Computed values

BeZn3SeS3 (Pmm2)
functional: r2SCAN+D3(BJ)
highest zone-center phonon frequency of the computed cell: 532.0 cm-1

MoW<sub>2</sub>N<sub>3</sub> (molybdenum tungsten nitride) (Cm, monoclinic)
functional: r2SCAN
Mo-site bond length averaged over the 6 nearest neighbours: 2.216 angstrom

YScIn<sub>2</sub>N<sub>4</sub> (yttrium scandium indium nitride) (P4/mmm, tetragonal)
functional: r2SCAN
remark: doubtful
min. optical phonon freq. at Γ (imag. as negative): -72.14 cm-1

BaHBrCl (Pm, monoclinic), -1% biaxial strain in the (001) plane
functional: PBEsol
min. optical phonon freq. at Γ (imag. as negative): 45.45 cm-1
average ε<sub>∞</sub>: 3.346
directionally averaged long-wavelength refractive index: 1.829